Q: What does HISS give for substitutional N on the Si site with added H near the Si₂N₂O/Si(001) interface (3.9 Å deep in Si, measured from interface 1) (remark: one site in one model; shallow levels aren't counted; includes a wider rearrangement of the stack)?
A: The stable defect charge at EF − EV = 0, with EV that of Si is 2 e and the stable charge state at the Si CBM is 0.00 e.